DFT results

Q: What does r²SCAN+rVV10//rev-vdW-DF2 give for the decomposition of chemisorbed or physisorbed CH<sub>3</sub>C(C)CH<sub>3</sub> to surface-bound CH<sub>3</sub>C(C)CH<sub>2</sub> and H on Al/Ni-terminated NiAl(110) (remark: not checked against measurements)?
A: The reaction energy E<sub>rxn</sub>, non-interacting separate adsorbates is 0.26 eV.

Task: estimate the r²SCAN+rVV10 result for the reaction [C5H7O2]* + HfI4 → I* + [C5H7O2]HfI3* at a full inhibitor layer of acetylacetone (enol) (bound by Hacac + OH* → C5H7O2* + H2O; 3.3 per nm²), less one molecule per cell, on a-HfO<sub>2</sub> (6.7 OH/nm²) (surface cell area 1.19 nm²) (remark: not checked against measurements; one patch of a glass that a learned potential made).
Answer: energy change of reaction from isolated reactants to adsorbed products 0.02 eV

Task: estimate the RPBE//rev-vdW-DF2 result for the conversion of adsorbed CH<sub>2</sub>CCH and adsorbed oxygen into adsorbed CHCCH and adsorbed OH on W(110) (remark: not checked against measurements).
Answer: reaction energy E<sub>rxn</sub>, non-interacting separate adsorbates 1.21 eV

Q: What does optB88-vdW//rev-vdW-DF2 give for the reaction CHCHCHC* + O* → CCHCHC* + OH* on Ru(0001) (remark: not checked against measurements)?
A: The reaction energy E<sub>rxn</sub>, non-interacting separate adsorbates is 0.48 eV.

Q: What does HSE06-D3(BJ)//r²SCAN+rVV10 give for the reaction O-H* + Hf(MeCp)2Me2 → O-Hf(MeCp)2Me* + CH4 (Hf(MeCp)2Me2 = dimethylbis(methylcyclopentadienyl)hafnium) at a full inhibitor layer of acetic acid (bound by AcOH + OH* → C2H3O2* + H2O; 3.4 per nm²), less one molecule per cell, on a-SiO<sub>2</sub> (4.1 OH/nm²) (surface cell area 1.45 nm²) (remark: not checked against measurements; one patch of a glass that a learned potential made; the slab has a lower form)?
A: The energy change of reaction from isolated reactants to adsorbed products is -2.41 eV.

Task: estimate the r²SCAN+rVV10//rev-vdW-DF2 result for the fragmentation of adsorbed SiCl<sub>3</sub>OCH<sub>3</sub> into CH<sub>3</sub>O and SiCl<sub>3</sub> adspecies on Si-terminated TaSi<sub>2</sub>(10-12) (remark: not checked against measurements).
Answer: reaction energy E<sub>rxn</sub>, non-interacting separate adsorbates -0.78 eV

Task: estimate the optB88-vdW//rev-vdW-DF2 result for the surface reaction Al(N(CH<sub>3</sub>)<sub>2</sub>)Cl(ads) → AlCl(ads) + N(CH<sub>3</sub>)<sub>2</sub>(ads) on IrAl(110) with Al/Ir termination (remark: this method puts whole depositions too far uphill).
Answer: reaction energy E<sub>rxn</sub>, non-interacting separate adsorbates 0.61 eV

Task: estimate the optB88-vdW//rev-vdW-DF2 result for the elementary step WBr₅* + SiCl₃* → WBr₄* + SiBrCl₃* on Si-terminated tetragonal WSi₂(112) (remark: this method puts whole depositions too far uphill; the surface itself rearranges).
Answer: reaction energy E<sub>rxn</sub>, non-interacting separate adsorbates 0.96 eV

Task: estimate the r²SCAN+rVV10//rev-vdW-DF2 result for splitting of chemisorbed SiF<sub>2</sub>CH<sub>3</sub> into adsorbed SiFCH<sub>3</sub> and a fluorine adatom on Si-terminated C54-type TiSi<sub>2</sub>(111) (remark: not checked against measurements).
Answer: reaction energy E<sub>rxn</sub>, non-interacting separate adsorbates 0.31 eV

Q: What does r²SCAN+rVV10//rev-vdW-DF2 give for loss of one I atom from adsorbed SiI<sub>2</sub>CH<sub>2</sub>CHCH<sub>2</sub> to the surface, forming SiICH<sub>2</sub>CHCH<sub>2</sub>* and I*, on Si-terminated CoSi<sub>2</sub>(111) (remark: not checked against measurements)?
A: The reaction energy E<sub>rxn</sub>, non-interacting separate adsorbates is -0.32 eV.

Task: estimate the PBE0-D3(BJ) on r²SCAN+rVV10 geometries result for the reaction Si-O + H2 → Si-H + H-O of one molecule with one Si-O bond in porous organosilica glass (SiCOH) with Me/Si = 2/3 (simulation cell: Si<sub>27</sub>C<sub>18</sub>O<sub>45</sub>H<sub>54</sub>) (one representative site, d(Si–O) = 1.61 Å, ∠Si–O–Si = 143°, attacked Si bound to 4 O, leaving O to 2 Si) (remark: the same calculation in r2SCAN+rVV10 missed its lab check on reaction energies; the glass is a bond-switching model).
Answer: overall reaction energy from the free gas molecule and guest-free glass to the product (negative if downhill) 1.13 eV

Task: estimate the r²SCAN+rVV10//rev-vdW-DF2 result for the decomposition of chemisorbed or physisorbed CH<sub>3</sub>C(CH<sub>2</sub>)CH<sub>3</sub> to surface-bound CH<sub>3</sub>C(CH<sub>2</sub>)CH<sub>2</sub> and H on Al/Sc-terminated Al<sub>3</sub>Sc(111) (remark: not checked against measurements).
Answer: reaction energy E<sub>rxn</sub>, non-interacting separate adsorbates -0.21 eV